Computed values

| Compound | System | Functional | Shortest Ta–Cu interatomic distance [Å] | Q_Bader of solute Ta [e] | Normal expansion relative to the clean grain boundary [Å] |
|---|---|---|---|---|---|
| Ta at the Σ5 (310)[001] symmetric tilt grain boundary in fcc Cu | substituting for Cu, 1.24 solute atoms per nm² | r²SCAN | 2.66 | 1.29 | 0.05 |